Q: What does GGA-PBE give for Hf2MnO5 (No. 63)?
A: The formation energy is -2.90 eV atom⁻¹.

Task: estimate the r²SCAN result for H3NaZn (No. 57).
Answer: formation energy -0.14 eV atom⁻¹

Q: What does r2SCAN+rVV10 give for I3LiSr (No. 156)?
A: The formation energy is -1.67 eV atom⁻¹.

Q: What does r2SCAN+rVV10 give for LiBiO2 (Ibam)?
A: The formation energy is -1.63 eV atom⁻¹.